First-principles data

tetragonal Cs$_{2}$RbScF$_{6}$ (I4/m, No. 87); r2SCAN; r2SCAN gap without SOC: 7.60 eV
tetragonal ScNb$_{2}$Mn$_{3}$ (P4/mmm, No. 123); r2SCAN with spin–orbit coupling; magnetic anisotropy constant K: 0.39 MJ/m³; anisotropy energy E$_{ani}$: 0.083 meV per magnetic atom; μ₀H_a: 1.3 T; magnetic hardness parameter κ: 0.97; theoretical limit of the magnetic energy product (BH)_max: 104 kJ/m³; spin contribution to the magnetization: 0.72 T
NiPd5Cu2 (Pbam); r2SCAN; principal component of the electric field gradient at the nickel site: 2.43 ×10²¹ V/m²; asymmetry parameter of the electric field gradient at Ni: 0.91; Ni quadrupolar coupling constant C$_{Q}$ (absolute value): 9.51 MHz; highest NQR transition frequency for Ni: 5.37 MHz; principal component of the electric field gradient at the copper site: -0.67 ×10²¹ V/m²; asymmetry parameter of the electric field gradient at Cu: 0.58
K3VTe4 (I-43m); HSE06; calculated E$_{g}$: 1.30 eV